{"formula": "inverse Heusler Fe2RhSi", "xc": "r2SCAN", "interband contribution to ε_2 at 3 eV": 13, "interband contribution to ε_2 at 5 eV": 10}
{"formula": "Cs2CdSnTe4", "sg": "I-42m, No. 121", "xc": "r2SCAN+rVV10", "hull distance [meV atom⁻¹]": 0.0, "cohesive energy E_c [eV per atom]": 2.87, "crystal density [g/cm^3]": 5.39, "heat of formation with spin-orbit effects included [eV per atom]": -0.821}
{"formula": "HgCo(SeCN)4 (cobalt mercury selenocyanate)", "sg": "I-4, No. 82", "xc": "r2SCAN", "opposite-spin valence band edge below the VBM [eV]": 0.22, "opposite-spin conduction band edge above the CBM [eV]": 0.55}
{"formula": "Hg3MoTe2F6", "sg": "C2/m", "xc": "r2SCAN+U+rVV10", "opposite-spin valence band edge below the VBM [eV]": 1.22, "opposite-spin conduction band edge above the CBM [eV]": 0.21}
{"formula": "Ti2Pt2SnGe", "sg": "Pm, No. 6", "case": "119Sn Mössbauer spectrum", "xc": "r2SCAN", "mean isomer shift δ with respect to CaSnO3 or SnO2 [mm/s]": 1.46}
{"formula": "La2Rh5Cu2In", "sg": "P4/mbm, No. 127", "xc": "r2SCAN", "average La Bader charge [e]": 1.47, "average Rh Bader charge [e]": -0.64, "average Cu Bader charge [e]": -0.09, "average In Bader charge [e]": 0.43}
{"formula": "Cs2Au2P2S6", "sg": "C2/m, No. 12", "xc": "r2SCAN+rVV10", "first-neighbor distance r(P–S) [Å]": 1.98, "first-neighbor distance r(Au–S) [Å]": 2.30, "first-neighbor distance r(Cs–S) [Å]": 3.56}
{"formula": "Y3Ag4AlS8", "sg": "C2/m, No. 12", "xc": "r2SCAN+rVV10", "bulk modulus under hydrostatic loading [GPa]": 48.5}
{"formula": "NiSn", "sg": "Pbam, No. 55", "xc": "r2SCAN", "formation energy from the elements [eV per atom]": -0.19, "expt.": "NiSn (phase not stated): formation enthalpy = -62.7 kJ/mol (298 K)"}
{"formula": "La3Cu2", "sg": "P4/mbm, No. 127", "xc": "r2SCAN", "formation energy from the elements [eV per atom]": -0.07}
{"formula": "Cs3K3HgF8", "sg": "R-3m", "xc": "r2SCAN", "first-neighbor distance r(Hg–F) [Å]": 2.34, "first-neighbor distance r(K–F) [Å]": 2.67, "first-neighbor distance r(Cs–F) [Å]": 2.94}
{"formula": "Ca3Au9Zn2", "sg": "Immm, No. 71", "xc": "r2SCAN", "electronic density of states at the Fermi level N(E_F) [per eV per atom]": 0.34}